Simulation summary

Within LAK ΔSCF on r2SCAN geometries, a Zn atom (with a share of the trapped electrons; neighbours O at 1.92, 2.10 and 2.19 Å; nearest metal In at 2.68 Å; 1.73 Å from the defect) at an O vacancy (charge 0; the missing O was bonded to 1 In and 3 Zn; nearest metals In at 1.4 Å, Zn at 1.7 Å, Zn at 2.1 Å, Zn at 2.4 Å and Ga at 3.7 Å) in non-crystalline InGaZnO4 formed by cooling at 270 kelvin per picosecond (remark: not checked against measurements; a learned potential made the glass) is found to have a Zn 2p core-level binding energy shift relative to the Zn average in the defect-free film of 0.67 eV.
The reaction O-H* + GeCl4 → O-GeCl3* + HCl on amorphous SiO2 with 4.1 OH per 100 Å² of surface (1.45 nm² periodic slab model) was studied in HSE06-D3(BJ)//r2SCAN+rVV10 (remark: r2SCAN+rVV10 missed its lab check on barriers; a higher saddle may lie on the way; one patch of a glass that a learned potential made; the slab has a lower form), where its transition-state energy relative to the separated reactants equals 0.41 eV.